compound & theory & E − E_initial [eV] \\
\hline
Si: silicon with 1 C and 2 H added, structure 3764b6 & PBEsol & 0.68 \\